Computed values

With r²SCAN, we obtain for Y3Pt4Al4 (space group Immm) a plasma frequency of 3.72 eV, an rms Fermi velocity ⟨v_F²⟩^(1/2) of 4.05 ×10⁵ m/s, a product of electrical resistivity ρ and carrier mean free path λ of 16.3 ×10⁻¹⁶ Ω m², an ωp,min of 3.01 eV, a largest principal value of ωp of 4.81 eV and a resistivity–mean free path product along the best axis of 10.3 ×10⁻¹⁶ Ω m².